DFT results

Within HSE06, MgHg2BeTe4 in P-4m2 (remark: without LO-TO splitting) is found to have a highest-frequency Γ mode without LO–TO splitting of 427 cm-1.
Ta3Nb4 in I4/mmm was studied in AM05, where its density of states within about 0.2 eV of the Fermi energy equals 1.503 states/eV per atom.
Within WC, Mg2Zn3Te5 in I-4m2 is found to have an enthalpy of formation of -0.48 eV per atom.
Within LDA, Be2Mg2Se3Te in R3m, no. 160 (-2% [1-100] uniaxial strain) is found to have an average volume per atom of 22.0 Å³/atom.